Calculations on the neutral point defect Va_Na (site 1 of 2) in NaPd3Si2 (Imm2) (cell size N_atoms = 36) with DFT-r2SCAN yield an avg. 1NN radial relaxation around the defect (+ outward, − inward) of -0.005 Å and a maximum host-atom displacement Δr_max of 0.045 Å.
With PET-OMAD-S (machine-learned potential), we obtain for Zn2Al3 (P-3m1) a Voigt–Reuss–Hill shear modulus of 7.93 GPa, an E_VRH of 23.03 GPa, an elastic constant C11 of 102.1 GPa, an elastic constant C12 of 62.50 GPa, an elastic constant C13 of 68.39 GPa and an elastic constant C33 of 109.8 GPa.
Calculations on a (010)-oriented Sc2FeC2 surface (C2/m) (9.2 Å thick) with DFT-r2SCAN yield a D(E) averaged from about 0.2 eV below to about 0.2 eV above E_F of 0.451 states/eV per atom, a spin polarisation of the electronic states near the Fermi level of 3.10 % and a maximum site-projected spin moment of 1.956 μB.
Calculations on the point defect Bi_Te in SrLaAgSTe2 (Cmcm) (site fraction 1/12) with vdW-DF (remark: doubtful) yield a net spin magnetic moment per cell of 0.293 μB and a maximum site-projected spin moment of 0.126 μB.
With PET-OMat-S (machine-learned potential), we obtain for a neutral Si-on-Ni antisite in CoNiCuSi (F-43m) (32-atom cell, from the pure elements) an E_form of 1.64 eV.
Calculations on ordered Ba0.25Sr0.25Ca0.5Zr0.5Ti0.5O3 (R3m) with DFT-HSE06 yield a calculated band gap of 4.06 eV.
With DFT-HSE06, we obtain for a (100)-oriented PdGeBi surface (C2/m) (13.1 Å thick) a calculated band gap of 0.00 eV.
Calculations on a neutral Zn vacancy in La2PdZn (P21/m) (32-atom cell) with r2SCAN+rVV10 yield a D(E) averaged from about 0.4 eV below to about 0.4 eV above E_F of 0.934 states/eV per atom.
With SOGGA, we obtain for the point defect Na_Hf in HfZrSn (P31m) (site fraction 1/9) a D(E) averaged from about 0.4 eV below to about 0.4 eV above E_F of 0.670 states/eV per atom.
With DFT-r2SCAN, we obtain for a (010)-oriented ordered Ga0.4Al0.6As0.6Sb0.4 surface (Imm2) (8.3 Å thick) an ionization energy of 5.00 eV.
With r2SCAN+SOC, we obtain for Mg2Ir3Zn3 (Amm2) (remark: doubtful: it includes the strain energy of another functional's geometry) a heat of formation of -0.29 eV/atom.
With DFT-r2SCAN, we obtain for ordered SrPd2Sn0.5Ge1.5 (P-4m2) a volume per atom of 20.6 Å³ per atom.
Calculations on the (010) surface of Hf3Pt2PdZnIn2 (Amm2) (19.3 Å film) with HSE03 (remark: doubtful: it includes the strain energy of another functional's geometry) yield a surface energy γ of 1.82 J/m^2.
Calculations on the neutral point defect Va_Al (next to 8 Al, 2 Mo and 2 Ta) in TaNbMoAl9 (Fmm2) (supercell size: 36 atoms, reference: pure elements) with PET-OMat-S (machine-learned potential) yield an E_form of 1.62 eV.
Calculations on a (11-20)-oriented CaBSi surface (P-6m2) (8.8 Å thick) with DFT-r2SCAN yield a surface energy γ of 1.49 J/m^2.
Calculations on Ti2CrAg (P4/mmm) with MS2 yield a D(E) averaged from about 0.4 eV below to about 0.4 eV above E_F of 0.885 states/eV per atom.